Simulation summary

With transition-state theory with Eckart tunneling on PW6B95-D3(BJ)//ωB97X-D3(BJ), we obtain for the gas-phase protolysis SiCl2(OH)2 + H2O → SiCl(OH)3 + HCl (remark: the same calculation in ωB97M-V missed its lab check on rates; part of the path wasn't followed, so the barrier may be higher) a log10 of the rate constant in cm³ molecule⁻¹ s⁻¹ (100 °C, high-pressure limit) of -21.9, a log10 of the rate constant in cm³ molecule⁻¹ s⁻¹ (200 °C, high-pressure limit) of -20.3, a log10 of the rate constant in cm³ molecule⁻¹ s⁻¹ (300 °C, high-pressure limit) of -19.3 and a log10 of the rate constant in cm³ molecule⁻¹ s⁻¹ (400 °C, high-pressure limit) of -18.5.
Calculations on a Zn atom (with a share of the trapped electrons; neighbours O at 1.96, 1.99 and 2.08 Å; nearest metal Zn at 2.48 Å; 1.87 Å from the defect) at an O vacancy (charge 0; the missing O was bonded to 4 Zn; nearest metals Zn at 1.5 Å, Zn at 1.5 Å, Zn at 1.9 Å, Zn at 2.4 Å and Zn at 3.4 Å) in amorphous Ga-Zn-O with Ga:Zn = 1:5 with r2SCAN ΔSCF (remark: not checked against measurements; a learned potential made the glass) yield a core-level Zn 2p binding-energy shift (relative to its element's mean in the defect-free film) of 0.37 eV.
Calculations on substitutional platinum (PtC) in cubic diamond (C) (charge +1, spin 1/2, about C3v symmetry, nucleus: C with 3 C at 1.50 Å and 1 Pt at 1.86 Å, with the most spin) with HSE06 yield an isotropic ¹³C hyperfine coupling a of 58.4 MHz, an axial ¹³C hyperfine coupling b (A∥ = a + 2b) of 45.7 MHz, a net spin on the atom (in its Voronoi cell) of 0.357 electrons, a net s spin on the atom (in its PAW sphere) of 0.016 electrons and a net p spin on the atom (in its PAW sphere) of 0.242 electrons.
With HSE06 ΔSCF on r2SCAN geometries, we obtain for the hydrogen interstitial paired with substitutional sodium on the cadmium site ($\mathrm{H_{i}}$–$\mathrm{Na_{Cd}}$) in zinc-blende CdTe in #216 (charge 0, atom: Na with 6 Te at 2.98 to 3.62 Å and 3 Cd at 3.28 Å, part of the defect) (remark: such values missed their lab check, which had only other elements) a core-level Na 1s binding-energy shift (relative to Na on Cd's site at charge -1) of 1.10 eV.
With rev-vdW-DF2, we obtain for the band of the O-H stretch of hydrogen-bonded OH bonded to Si (one mode per cell) at the reacting site after the step O-Ru(C5H5)* + HCOOH → O-Ru(O2CH)* + CpH (earlier: RuCp2 binds at O-H and loses Cp as CpH) on α-cristobalite SiO$_{2}$(101) slab bearing 4.9 single silanols (≡Si-OH) per square nanometer of surface (1.6 nm² cell) (remark: the product may have lower forms) a mean length of the stretching bonds of 0.989 Å.
Calculations on Ga impurity in MoP in #187 (rich limits set by the pure elements or spontaneous vacancies, ignoring other compounds) with PBEsol on r2SCAN geometries (remark: the same calculation in r2SCAN missed its lab check; this route is in doubt) yield an equilibrium activation energy of diffusion by Mo vacancies, from its most stable site (Mo-rich) of 9.26 eV and an equilibrium activation energy of diffusion by Mo vacancies, from its most stable site (P-rich) of 4.68 eV.
Calculations on the decomposition of chemisorbed or physisorbed CH₃CNC(CH₂)CH₂ to surface-bound CH₂C(CH₂)NCCH₂ and H on Co/Si-terminated CoSi₂(110) with harmonic transition-state theory on RPBE//rev-vdW-DF2 yield a log10 of the backward rate constant in s⁻¹ (300 °C, per site at unit coverages) of 8.2.
With r²SCAN, we obtain for an O atom (bonded to 1 In and 3 Zn; 3.51 Å from the defect) at an O vacancy holding one H (charge +1; as H on metal; the missing O was bonded to 1 In, 1 Ga and 1 Zn; nearest metals Ga at 1.9 Å, Zn at 2.2 Å, Zn at 2.7 Å, In at 3.0 Å and Ga at 3.7 Å) in amorphous In-Ga-Zn oxide (In:Ga:Zn = 2:1:2) (remark: not checked against measurements; a learned potential made the glass; without the cell's charged background, about 0.2 eV higher per unit of positive charge; with the core hole its sign may differ) an initial-state O 1s binding-energy shift (relative to its element's mean in the defect-free film) of 0.18 eV and an initial-state O 1s binding-energy shift (relative to the same atom without the defect) of 0.07 eV.
With r²SCAN, we obtain for substitutional sodium on the iridium site (NaIr) in IrO$_{2}$ in #136 (remark: not checked against measurements) a solution energy (against bulk Na and bulk Ir) of 0.18 eV.
With rev-vdW-DF2, we obtain for the cleavage of N$_{2}$O* into N$_{2}$* and O* on the (0001) face of ruthenium predosed with 3.1 Me-amd per square nanometre (1.59 nm² cell, Me-amd: N,N'-dimethylacetamidinate) (remark: the saddle has no imaginary mode on a rigid slab; the saddle is mainly another motion than the bond's breaking) a N-O distance in the transition state (breaking bond) of 1.38 Å, a net Bader charge on the adsorbate in the transition state of -1.05 e and a zero-point correction to the forward barrier of 0.00 eV.
With HSE06, we obtain for Pt on Al's site in α-Al2O3 in R-3c a lowest stable charge of -5 e.
With HSE06 ΔSCF on r2SCAN geometries, we obtain for a Zn atom (neighbours O at 1.98, 2.01, 2.04, 2.12 and 2.22 Å; nearest metal In at 3.06 Å) in amorphous In-Ga-Zn oxide (In:Ga:Zn = 3:2:1) (defect-free, quenched sample 6) (remark: not checked against measurements; a learned potential made the glass) a core-level Zn 2p binding-energy shift (relative to its element's mean in the defect-free film) of -0.47 eV.
Calculations on the (111) face of HfN in #225 (15.7 Å slab, relaxed in the 1×1 cell, cut between atomic planes 1.31 Å apart, with N outermost on one side and Hf on the other, on the side cut with Hf outermost, for the outermost Hf atom) with r²SCAN (remark: r2SCAN probably overstates the clean faces' magnetism) yield an outward displacement from the bulk site of 0.00 Å, a lateral displacement from the bulk site of 0.00 Å, a Bader charge of 0.93 e, a shortest Hf-N distance of 2.267 Å and an atomic magnetic moment of 0.31 μB.
With HSE06 ΔSCF on r2SCAN+rVV10 geometries, we obtain for a surface O atom (bonded to 2 Hf, and to C of the adsorbate; 2.2 Å below the adsorbate-free surface's top heavy atom) beside intact adsorbed CH2 on amorphous HfO$_{2}$ surface at a coverage of 6.7 OH per nm² (coverage 0.84 per nm²) (remark: its lab check passed, but had no case like this; one small patch, and a learned potential made the glass; at best metastable, as a reacted form is lower; a bond of the surface opens) a core-level O 1s binding energy (from the vacuum level of the adsorbate-free surface, calibrated to one measured line) of 535.49 eV and a core-level O 1s binding-energy shift (relative to the substrate's own line) of 1.14 eV.
Calculations on a Zn atom (bonded to 4 O; 3.85 Å from the defect) at an O vacancy holding one H (charge -1; as H on metal; the missing O was bonded to 1 In, 1 Ga and 1 Zn; nearest metals Ga at 1.8 Å, Zn at 2.1 Å, In at 2.6 Å, Zn at 3.0 Å and Ga at 3.2 Å) in a-InGaZnO (In:Ga:Zn = 1:2:1) with r²SCAN (remark: not checked against measurements; a learned potential made the glass; it may ionize in a larger cell; metals trap two of the electrons, and in HSE06 such forms are almost never as stable as charge +1; without the cell's charged background, about 0.2 eV higher per unit of positive charge; with the core hole its sign may differ) yield an initial-state Zn 1s binding-energy shift (relative to its element's mean in the defect-free film) of -0.08 eV and an initial-state Zn 1s binding-energy shift (relative to the same atom without the defect) of -0.14 eV.
With r²SCAN, we obtain for (O$_{2}$)_i in a-InGaO (In:Ga = 1:5) (charge 0, as a triplet O2 molecule, with O bonded to no metal, and O bonded to no metal) (remark: a learned potential made the glass) a O-O bond length of 1.214 Å, a highest harmonic wavenumber of the defect's atoms, with the host held of 1512 cm-1 and a mean Bader charge of that O of -0.08 e.
With r2SCAN+rVV10, we obtain for the polar Pca2₁ phase of HfO$_{2}$ with 3.12 cat.% Ba and 6.25 cat.% Ta (stress-free, one quasi-random Hf29Ta2BaO64 cell, uniform polarization reversal with oxygen crossing the cation planes, through Pbcm) (remark: not checked against measurements) a switching barrier of 147.9 meV per formula unit, an energy of the reversed state relative to the start, with the dopants left in place of -0.3 meV per formula unit and a spontaneous polarization (half the charge switched along c) of 67.4 μC/cm².
Calculations on substitutional tungsten on the hafnium site paired with substitutional strontium on the hafnium site (WHf–SrHf) in ordered Hf$_{0.5}$Zr$_{0.5}$O$_{2}$ in #7 (polar orthorhombic phase, Hf and Zr in alternate (001) planes, charge -2, spin 1, about C1 symmetry, nucleus: Zr with 7 O at 2.04 to 2.25 Å, 3.43 Å from the atom with the most spin) with r2SCAN on HSE06 geometries (remark: hardly checked against measurements for such a metal; the isotropic part is numerically unsure by about 3 MHz; the isotropic part lacks core polarization; in a test radical the isotropic part was over 25% off the all-electron value) yield an isotropic ⁹¹Zr hyperfine coupling a of -5.23 MHz.
Calculations on an O atom (bonded to 3 In and 1 Zn; 3.39 Å from the defect) at an O vacancy (charge 0; the missing O was bonded to 3 In; nearest metals In at 1.6 Å, In at 1.7 Å, In at 2.0 Å and In at 3.8 Å) in amorphous In-Zn-O with In:Zn = 5:1 with r²SCAN (remark: such values missed their lab check; a learned potential made the glass; the sign means little, as η is near 1) yield a quadrupole coupling C_Q of ¹⁷O of 2.67 MHz and a field-gradient asymmetry η of 0.91.
With ωB97X-D3(BJ), we obtain for gaseous IrCp(vtms)⁺ (doublet, cation of: (cyclopentadienyl)(vinyltrimethylsilane)iridium) a shortest Ir-C distance (center to ligand) of 2.120 Å, a longest Ir-C distance (center to ligand) of 2.238 Å and a Cp-Ir-vtms angle of 136 degrees.
Calculations on a perovskite (BaZrO$_{3}$)_8 cell with 1 O missing and In occupying 2 of the Zr positions (lowest arrangement found, stress-free, space group Pmm2) with LDA (remark: not checked against measurements) yield a calculated band gap of 2.30 eV.
Calculations on the reaction MoCp(CO)2(NO)* → Mo(cyclo[CCHCHCHCH])(CO)2(NO)* + H* on Mo(110) precovered with 9.1 NH per nm² (1.75 nm² cell) with RPBE//rev-vdW-DF2 (remark: the layer has a lower arrangement that the search missed; the barrier may be too high, as the path starts above the reactants' lowest state) yield an activation barrier from the adsorbed reactant of 2.39 eV, an energy of the transition state relative to the gas-phase reactant of 0.22 eV and an energy of the transition state less that on the clean surface, both relative to the gas of 1.41 eV.
Calculations on Si–O bond cleavage in Si(OH)$_{2}$F-OSiH$_{3}$ (a cluster model of SiO$_{2}$) by HF in aqueous solution (4 further explicit waters, etchant at 1 mol/L, associative path) with PBE0-D3(BJ)/SMD//B3LYP-D4 (remark: this method missed its lab check) yield a Gibbs energy of the reactant complex relative to the separated reactants (25 °C) of 18.9 kJ/mol, a Gibbs energy of the first transition state relative to the separated reactants (Si-F forms, 25 °C) of 41.3 kJ/mol, a Gibbs energy of the first intermediate relative to the separated reactants (adduct, 25 °C) of 17.2 kJ/mol, a Gibbs energy of the second transition state relative to the separated reactants (H transfer, 25 °C) of 40.9 kJ/mol, a Gibbs energy of the second intermediate relative to the separated reactants (adduct, 25 °C) of 40.6 kJ/mol and a Gibbs energy of the product complex relative to the separated reactants (25 °C) of 12.6 kJ/mol.
With HSE06 ΔSCF on r2SCAN+rVV10 geometries, we obtain for a Si atom (bonded to 3 H and N, and to N of the surface) of intact adsorbed SiH3(NMe2) on clean AlN(10$\bar{1}$0) (coverage 1.08 per nm²) (remark: not checked against measurements; at best metastable, as a reacted form is lower) a core-level Si 2p3/2 binding-energy shift (relative to Si bonded to 3 H and N in gaseous SiH3(NMe2)) of -0.52 eV.
With r2SCAN+rVV10, we obtain for the ligand transfer F* + TiCl4 → Cl* + TiFCl3, which hands Cl to a top Sc atom (originally bonded to 5 F; already with 2 Cl in place of as many F) on ScF3(100) at its fivefold site (1.62 nm² cell) (remark: not checked against measurements) an adsorption energy before reaction (negative if bound) of -1.25 eV.
With binary-encounter-Bethe (BEB) theory on G0W0 levels//ωB97X-D3(BJ), we obtain for gaseous ZrCl3(dmae) (name: trichloro(2-dimethylaminoethoxo)zirconium) (remark: not checked against measurements) a total electron-impact ionization cross section at 100 eV of 28.7 Å², a total electron-impact ionization cross section at 200 eV of 22.7 Å², a total electron-impact ionization cross section at 500 eV of 13.3 Å² and a total electron-impact ionization cross section at 1000 eV of 8.03 Å².
With HSE06, we obtain for P on Si's site next to P on Si's site in Si2N2O in Cmc21 (charge -1, spin 1/2, about C1 symmetry, nucleus: O with 1 P at 1.62 Å and 1 Si at 1.64 Å, 1.62 Å from the atom with the most spin) (remark: this charge is never the stable one) an isotropic ¹⁷O hyperfine coupling a of -15.2 MHz, an axial ¹⁷O hyperfine coupling b (A∥ = a + 2b) of -13.9 MHz, a quadrupole coupling eQVzz/h of ¹⁷O of -5.53 MHz, a field-gradient asymmetry η of 0.47, a net spin on the atom (in its Voronoi cell) of 0.088 electrons and a net s spin on the atom (in its PAW sphere) of 0.002 electrons.
Calculations on vacancy-mediated migration of scandium in NbN in #187 (on Nb's site, paired with a vacancy of Nb) with RPBE on r2SCAN geometries (remark: not checked against measurements) yield a solute-vacancy binding energy (positive if they attract) of 0.53 eV.
With r²SCAN, we obtain for a Ga atom (with a share of the trapped electrons; neighbours O at 1.87, 1.88 and 1.90 Å; nearest metal In at 2.51 Å; 2.92 Å from the defect) at an O vacancy holding one H (charge -1; as H on metal; the missing O was bonded to 3 Ga; nearest metals Ga at 1.6 Å, Ga at 2.1 Å, Ga at 2.9 Å, In at 3.1 Å and In at 3.4 Å) in amorphous In-Ga-O with In:Ga = 1:2 (remark: a learned potential made the glass; metals trap two of the electrons, and in HSE06 such forms are almost never as stable as charge +1; includes a lasting rearrangement of the glass) a gain of s electrons in the atom's sphere (relative to the same atom without the defect) of 0.12.
With DD-r2SCAN + one-dimensional multiphonon theory with HSE06 coupling, we obtain for substitutional antimony on the zirconium site (SbZr) in monoclinic ZrO$_{2}$ (net spin 0 μB at charge +1 and 1 μB at charge 0) (remark: one charge is never the lowest (negative U); from an extrapolated curve; near or past the s-wave limit, so it only shows fast capture; such values missed their lab check badly, and real capture can be far faster) a direct multiphonon capture cross-section at 300 K (electron capture at charge +1) of 8.5e-14 cm².
Calculations on the band of the symmetric Rh-F stretch of F bonded to three Rh (one mode per cell) at the reacting site before the step F* + H* → HF (earlier: HF dissociates at a bond to H) on Rh(111) with no preadsorbed species (1.0 nm² cell) with PBEsol (remark: such values missed their lab check in r2SCAN+rVV10) yield a harmonic wavenumber of 359 cm-1.
Calculations on the vapor-phase conversion of PtF$_{6}$ to Pt(N(CH$_{3}$)$_{2}$)F$_{5}$ by protonolysis with HN(CH$_{3}$)$_{2}$ (byproduct HF) with ωB97M-V//ωB97X-D3(BJ) yield a Eckart tunneling factor at the highest transition state (100 °C, triplet path) of 1, a Eckart tunneling factor at the highest transition state (200 °C, triplet path) of 1, a Eckart tunneling factor at the highest transition state (300 °C, triplet path) of 1 and a Eckart tunneling factor at the highest transition state (400 °C, triplet path) of 1.